Simulation summary

When TiAuZnAl (P2/m) is calculated with PBEsol+DMFT, the largest screened d-shell local moment in the paramagnetic phase is 0.274 μ_B, the largest instantaneous d-shell magnetic moment is 1.717 μ_B and the effective mass enhancement is 1.212. When Co6CaSb4 (P-6m2, hexagonal) is calculated with PBEsol+DMFT, the largest screened d-shell local moment in the paramagnetic phase is 0.260 μ_B and the largest instantaneous d-shell magnetic moment is 1.393 μ_B. When TiOsRuSi (F-43m) is calculated with PBEsol+DMFT, the largest screened d-shell local moment in the paramagnetic phase is 0.018 μ_B and the largest instantaneous d-shell magnetic moment is 1.492 μ_B. We ran PBEsol+DMFT on a sulfur-on-tellurium substitution (S_Te) (site 2 of 3) in Pt3VSe5Te3 (P3m1, trigonal) (1 in 9) and found that its largest screened d-shell local moment in the paramagnetic phase is 1.834 μ_B and its largest instantaneous d-shell magnetic moment is 2.435 μ_B. When Ni2Pt3Co2 (R3m, rhombohedral) is calculated with PBEsol+DMFT, the largest screened d-shell local moment in the paramagnetic phase is 1.482 μ_B and the largest instantaneous d-shell magnetic moment is 1.855 μ_B. We ran PBEsol+DMFT on a cobalt-on-platinum substitution (Co_Pt) in L12 Pt3Cr (Pm-3m, cubic) (1 in 24) and found that its largest screened d-shell local moment in the paramagnetic phase is 3.437 μ_B and its largest instantaneous d-shell magnetic moment is 3.700 μ_B. When CrRb3H6 (Fm-3m, cubic) is calculated with PBEsol+DMFT, the largest screened d-shell local moment in the paramagnetic phase is 3.310 μ_B and the largest instantaneous d-shell magnetic moment is 3.486 μ_B. When Fe2Sr2OSe2F2 (I4/mmm, tetragonal) is calculated with PBEsol+DMFT, the largest screened d-shell local moment in the paramagnetic phase is 3.785 μ_B and the largest instantaneous d-shell magnetic moment is 3.816 μ_B.